Crystal & Symmetry & System & Theory & Remark & Result \\
\hline
Nb₃Te₂ & I4/mmm, #139 & neutral Nb-on-Te antisite, 25-site supercell, μ_Te at the Te-rich limit & PET-OMAD-S (machine-learned potential) & doubtful: it includes the strain energy of another functional's geometry & defect formation enthalpy ΔHf 3.34 eV \\
V₂Ti₂HfN₅(001) slab & I4/mmm, #139 & 10.6 Å thick film & r2SCAN meta-GGA & - & N(E) within ~0.2 eV of EF 0.603 states/eV per atom \\
Hg₂BeS₃ & Cmc2₁, #36 & - & revPBE0 & - & calculated band gap 2.52 eV \\
BiKSTe & R3m, #160 & neutral Te vacancy, 28-atom supercell, elemental reference states & r2SCAN+D4 & - & defect formation enthalpy ΔHf 1.97 eV \\
ZnLaAsN(112̄0) slab & P6₃mc, #186 & 4.0 Å thick film & HSE06 hybrid DFT & doubtful: it includes the strain energy of another functional's geometry & surface formation energy 0.72 J m⁻² \\
BiFePb₂O₆(010) slab & C2/m, #12 & 8.5 Å thick film & HSE06 hybrid DFT & not the ground state & calculated band gap 1.78 eV \\
Cd₂SeTe(100) slab & P4/nmm, #129 & 6.2 Å thick film & r2SCAN+D4 & doubtful: it includes the strain energy of another functional's geometry & surface formation energy 0.66 J m⁻² \\
Fe₅Cr₃Mn₃Si₅ & R3m, #160 & - & r2SCAN meta-GGA & doubtful & N(E) within ~0.4 eV of EF 0.370 states/eV per atom; spin polarization near the Fermi level 75.57 %; G_Hill 104.9 GPa; polycrystalline Young's modulus (Hill) 255.6 GPa; max. Γ phonon freq. (computed cell) 401.4 1/cm; largest local spin magnetic moment μ_spin 3.208 Bohr magnetons \\